Calculated properties

| compound | case | theory | remark | result |
|---|---|---|---|---|
| amorphous GaZnO_x (Ga/Zn = 1/1) | O atom (bonded to 1 Ga and 2 Zn; 3.50 Å from the defect) at an O vacancy (charge +2; the missing O was bonded to 1 Ga and 3 Zn; nearest metals Ga at 2.1 Å, Zn at 2.2 Å, Zn at 2.3 Å, Zn at 2.4 Å and Zn at 3.7 Å) | r²SCAN | such values missed their lab check; a learned potential made the glass | ¹⁷O quadrupolar coupling constant C_Q 5.42 MHz; quadrupolar asymmetry 0.61 |
| amorphous In-Zn oxide (In:Zn = 2:1) | O atom (bonded to 4 In and 1 Zn; to 3 In and 1 Zn without the defect; 2.93 Å from the defect) at interstitial H (charge -1; as H on metal; nearest metals In at 1.8 Å, In at 1.9 Å, In at 3.0 Å, In at 3.4 Å and Zn at 3.7 Å) | HSE06 on r2SCAN geometries | such values missed their lab check; a learned potential made the glass; usually not the lowest form at this charge; includes a lasting rearrangement of the glass | ¹⁷O quadrupolar coupling constant C_Q 2.82 MHz |
| amorphous InGaZnO_x (In/Ga/Zn molar ratio 2/3/1) | O atom (bonded to 1 In and 2 Ga at 1.85 to 2.18 Å), pristine structure from quench run 5 | HSE06 on r2SCAN geometries | such values missed their lab check; a learned potential made the glass | ¹⁷O quadrupolar coupling constant C_Q 5.88 MHz |
| amorphous InGaO_x (In/Ga = 2/1) | O atom (bonded to 2 In and 1 Ga; 3.20 Å from the defect) at interstitial H (charge +1; as a hydroxyl; nearest metals In at 2.5 Å, In at 2.6 Å, In at 2.8 Å, Ga at 2.9 Å and In at 3.0 Å) | r²SCAN | such values missed their lab check; a learned potential made the glass; includes a lasting rearrangement of the glass | ¹⁷O quadrupolar coupling constant C_Q 3.50 MHz; quadrupolar asymmetry 0.63 |
| amorphous GaZnO_x (Ga/Zn = 1/2) | O atom (bonded to 1 Ga and 3 Zn; 2.83 Å from the defect) at an O vacancy with one H 3.9 Å away (charge -1; as H on metal; the missing O was bonded to 1 Ga and 3 Zn; the metals nearest to the vacant site are Zn at 1.5 Å, Zn at 1.6 Å, Zn at 1.8 Å, Zn at 2.0 Å and Zn at 3.3 Å) | LAK on r2SCAN geometries | such values missed their lab check; a learned potential made the glass; metals trap two of the electrons, and in HSE06 such forms are almost never as stable as charge +1 | ¹⁷O quadrupolar coupling constant C_Q -1.48 MHz |
| amorphous In-Ga-Zn oxide (In:Ga:Zn = 1:4:1) | O atom (bonded to 2 Ga and 1 Zn; to 2 Ga and 2 Zn without the defect; 2.93 Å from the defect) at an O vacancy holding two H (charge 0; as two H on metals; the missing O was bonded to 1 In, 1 Ga and 1 Zn; nearest metals Zn at 2.1 Å, Ga at 2.2 Å, In at 2.6 Å, Ga at 2.8 Å and Zn at 3.1 Å) | HSE06 on r2SCAN geometries | such values missed their lab check; a learned potential made the glass | ¹⁷O quadrupolar coupling constant C_Q 4.95 MHz |
| amorphous Ga-Zn oxide (Ga:Zn = 2:1) | O atom (bonded to 1 Ga and 3 Zn at 1.85 to 2.13 Å), defect-free, quenched sample 6 | r²SCAN | such values missed their lab check; a learned potential made the glass | ¹⁷O quadrupolar coupling constant C_Q 2.85 MHz; quadrupolar asymmetry 0.72 |
| amorphous InGaZnO_x (In/Ga/Zn molar ratio 3/2/1) | O atom (bonded to 1 In, 1 Ga and 1 Zn; 2.95 Å from the defect) at interstitial H (charge -1; as H on metal; nearest metals Zn at 1.6 Å, In at 1.9 Å, In at 2.8 Å, Ga at 3.1 Å and In at 3.4 Å) | r²SCAN | such values missed their lab check; a learned potential made the glass; usually not the lowest form at this charge; includes a lasting rearrangement of the glass | ¹⁷O quadrupolar coupling constant C_Q 5.58 MHz; quadrupolar asymmetry 0.47 |
| amorphous InGaO_x (In/Ga = 1/2) | O atom (bonded to 2 In and 1 Ga; 2.51 Å from the defect) at an O vacancy holding two H (charge +2; as one H on metal and a hydroxyl; the missing O was bonded to 1 In and 2 Ga; nearest metals Ga at 1.9 Å, In at 2.2 Å, Ga at 2.5 Å, Ga at 2.8 Å and Ga at 3.6 Å) | r²SCAN | such values missed their lab check; a learned potential made the glass | ¹⁷O quadrupolar coupling constant C_Q -3.72 MHz; quadrupolar asymmetry 0.53 |
| amorphous GaZnO_x (Ga/Zn = 5/1) | O atom (bonded to 3 Ga at 1.86 to 1.90 Å) (the 2nd highest in coupling of 3 such), pristine structure from quench run 7 | HSE06 on r2SCAN geometries | such values missed their lab check; a learned potential made the glass | ¹⁷O quadrupolar coupling constant C_Q 5.80 MHz |
| amorphous InGaO_x (In/Ga = 3/1) | O atom (bonded to 2 In and 2 Ga; 3.68 Å from the defect) at an O vacancy (charge 0; the missing O was bonded to 4 In; nearest metals In at 1.7 Å, In at 2.2 Å, In at 2.4 Å, In at 2.8 Å and In at 3.3 Å) | r²SCAN | such values missed their lab check; a learned potential made the glass; it may ionize in a larger cell | ¹⁷O quadrupolar coupling constant C_Q -2.44 MHz; quadrupolar asymmetry 0.16 |
| Ga₂O₃ in the amorphous phase | O atom (bonded to 3 Ga; 3.65 Å from the defect) at interstitial H (charge +1; as a hydroxyl; nearest metals Ga at 2.4 Å, Ga at 2.5 Å, Ga at 2.8 Å, Ga at 3.0 Å and Ga at 3.1 Å) | r²SCAN | such values missed their lab check; a learned potential made the glass; includes a lasting rearrangement of the glass | ¹⁷O quadrupolar coupling constant C_Q 5.06 MHz; quadrupolar asymmetry 0.51 |
| amorphous GaZnO_x (Ga/Zn = 1/5) | O atom (bonded to 4 Zn; 3.39 Å from the defect) at an O vacancy holding one H (charge -1; as H on metal; the missing O was bonded to 4 Zn; nearest metals Zn at 1.9 Å, Zn at 2.0 Å, Zn at 2.1 Å, Zn at 2.2 Å and Zn at 3.4 Å) | HSE06 on r2SCAN geometries | such values missed their lab check; a learned potential made the glass; it may ionize in a larger cell; metals trap two of the electrons, and in HSE06 such forms are almost never as stable as charge +1; the sign means little, as η is near 1 | ¹⁷O quadrupolar coupling constant C_Q -2.27 MHz |
| amorphous In-Ga-Zn oxide (In:Ga:Zn = 1:2:1) | O atom (bonded to 2 Ga and 1 Zn at 1.86 to 1.98 Å), defect-free, quenched sample 7 | HSE06 on r2SCAN geometries | such values missed their lab check; a learned potential made the glass | ¹⁷O quadrupolar coupling constant C_Q 5.60 MHz |
| amorphous InGaZnO_x (In/Ga/Zn molar ratio 2/1/3) | O atom (bonded to 3 In and 1 Ga; 3.30 Å from the defect) at an O vacancy (charge 0; the missing O was bonded to 2 In and 1 Zn; nearest metals In at 2.0 Å, Zn at 2.3 Å, In at 2.6 Å, Zn at 2.6 Å and In at 3.0 Å) | HSE06 on r2SCAN geometries | such values missed their lab check; a learned potential made the glass; it may ionize in a larger cell | ¹⁷O quadrupolar coupling constant C_Q -3.04 MHz |